Task: estimate the DFT (r2SCAN) result for CaVSiO5 (space group P2_1/c).
Answer: atomic volume 11 Å^3/atom

Task: estimate the r2SCAN+rVV10 result for K2SbBr6 (space group P2_1/c).
Answer: atomic volume 32 Å^3/atom

Task: estimate the hybrid DFT (HSE06) result for LiBH4S4 (space group Pc).
Answer: calculated lowest direct bandgap 5.07 eV

Task: estimate the r2SCAN+rVV10 result for TlAuS3 (space group C2/c).
Answer: ρ 6.69 g/cm³, energy relative to competing phases 47 meV per atom and atomization energy per atom 3.22 eV atom⁻¹